First-principles data

Calculations on gaseous HfCpCl2 (name: dichloro(cyclopentadienyl)hafnium) with ωB97M-V//ωB97X-D3(BJ) yield a ΔE for cation relaxation from the neutral equilibrium structure of -0.10 eV. With ωB97M-V//ωB97X-D3(BJ), we obtain for gaseous SiH3(iPr) (name: isopropylsilane) a ΔE for cation relaxation from the neutral equilibrium structure of -0.96 eV. With ωB97M-V//ωB97X-D3(BJ), we obtain for gaseous Sb(SiH3)2 (name: bis(silyl)antimony) a ΔE for cation relaxation from the neutral equilibrium structure of -0.22 eV and an energy of the optimised anion relative to the vertically formed anion of -0.14 eV. Calculations on gaseous CF3CH=CHF (name: (E)-1,3,3,3-tetrafluoropropene) with ωB97M-V//ωB97X-D3(BJ) yield a ΔE for cation relaxation from the neutral equilibrium structure of -0.42 eV. With ωB97M-V//ωB97X-D3(BJ), we obtain for gaseous Mo(PhEt)(CO)3 (name: tricarbonyl(ethylbenzene)molybdenum) a ΔE for cation relaxation from the neutral equilibrium structure of -0.39 eV. With ωB97M-V//ωB97X-D3(BJ), we obtain for gaseous YHCl2 (name: dichlorohydridoyttrium) a ΔE for cation relaxation from the neutral equilibrium structure of -0.73 eV and an energy of the optimised anion relative to the vertically formed anion of -0.12 eV. Calculations on gaseous Fe(C4H6)(CO)3 (name: (butadiene)tricarbonyliron) with ωB97M-V//ωB97X-D3(BJ) yield a ΔE for cation relaxation from the neutral equilibrium structure of -0.67 eV. With ωB97M-V//ωB97X-D3(BJ), we obtain for gaseous SnMe(OH)3 (name: trihydroxo(methyl)tin) a ΔE for cation relaxation from the neutral equilibrium structure of -0.79 eV. Calculations on gaseous Ru(CO)3(NH3) (name: amminetricarbonylruthenium) with ωB97M-V//ωB97X-D3(BJ) yield a ΔE for cation relaxation from the neutral equilibrium structure of -0.90 eV and an energy of the optimised anion relative to the vertically formed anion of -0.19 eV. Calculations on gaseous NiMe (name: methylnickel) with ωB97M-V//ωB97X-D3(BJ) yield a ΔE for cation relaxation from the neutral equilibrium structure of -0.02 eV. With ωB97M-V//ωB97X-D3(BJ), we obtain for gaseous PF2 (name: phosphorus difluoride) a ΔE for cation relaxation from the neutral equilibrium structure of -0.28 eV and an energy of the optimised anion relative to the vertically formed anion of -0.22 eV. Calculations on gaseous C2H3Cl (name: chloroethylene) with ωB97M-V//ωB97X-D3(BJ) yield a ΔE for cation relaxation from the neutral equilibrium structure of -0.24 eV. Calculations on gaseous In(vinyl) (name: vinylindium) with ωB97M-V//ωB97X-D3(BJ) yield a ΔE for cation relaxation from the neutral equilibrium structure of -0.19 eV and an energy of the optimised anion relative to the vertically formed anion of -0.08 eV. Calculations on gaseous GeMeBr3 (name: tribromo(methyl)germane) with ωB97M-V//ωB97X-D3(BJ) yield a ΔE for cation relaxation from the neutral equilibrium structure of -0.72 eV and an energy of the optimised anion relative to the vertically formed anion of -1.30 eV. With ωB97M-V//ωB97X-D3(BJ), we obtain for gaseous PdH(acac) (name: (acetylacetonato)hydridopalladium) a cation relaxation energy (E_rearranged − E_neutral geometry) of -2.08 eV and an energy of the optimised anion relative to the vertically formed anion of -0.47 eV. Calculations on gaseous InCl2(OCH2CF3) (name: dichloro(2,2,2-trifluoroethoxo)indium) with ωB97M-V//ωB97X-D3(BJ) yield a ΔE for cation relaxation from the neutral equilibrium structure of -0.93 eV and an energy of the optimised anion relative to the vertically formed anion of -1.62 eV. Calculations on gaseous SiHFBr (name: bromofluorosilyl radical) with ωB97M-V//ωB97X-D3(BJ) yield a ΔE for cation relaxation from the neutral equilibrium structure of -1.17 eV and an energy of the optimised anion relative to the vertically formed anion of -0.82 eV. Calculations on gaseous GeH2(OH) (name: dihydrido(hydroxo)germanium) with ωB97M-V//ωB97X-D3(BJ) yield a ΔE for cation relaxation from the neutral equilibrium structure of -1.05 eV and an energy of the optimised anion relative to the vertically formed anion of -0.72 eV. With ωB97M-V//ωB97X-D3(BJ), we obtain for gaseous GeMe3(NEt2) (name: (diethylamino)trimethylgermane) a ΔE for cation relaxation from the neutral equilibrium structure of -0.48 eV. With ωB97M-V//ωB97X-D3(BJ), we obtain for gaseous ZrHCl (name: chlorohydridozirconium) a ΔE for cation relaxation from the neutral equilibrium structure of -0.18 eV and an energy of the optimised anion relative to the vertically formed anion of -0.13 eV. With ωB97M-V//ωB97X-D3(BJ), we obtain for gaseous AgS (name: silver monosulfide) a ΔE for cation relaxation from the neutral equilibrium structure of -0.05 eV and an energy of the optimised anion relative to the vertically formed anion of -0.01 eV. With ωB97M-V//ωB97X-D3(BJ), we obtain for gaseous ZrCl4(NH3) (name: amminetetrachlorozirconium) a ΔE for cation relaxation from the neutral equilibrium structure of -1.13 eV and an energy of the optimised anion relative to the vertically formed anion of -0.51 eV. With ωB97M-V//ωB97X-D3(BJ), we obtain for gaseous Y(SH)2 (name: bis(sulfanyl)yttrium) a ΔE for cation relaxation from the neutral equilibrium structure of -0.19 eV and an energy of the optimised anion relative to the vertically formed anion of -0.15 eV. Calculations on gaseous GeEt2Cl2 (name: dichlorodiethylgermane) with ωB97M-V//ωB97X-D3(BJ) yield a ΔE for cation relaxation from the neutral equilibrium structure of -0.64 eV.